Crystal, Space group, Theory, E above hull [meV atom⁻¹], Cohesive energy E_c [eV per atom], Crystal density [g cm⁻³]
GaAl3P4, P-43m, DFT-r2SCAN, 3, 4.08, 2.78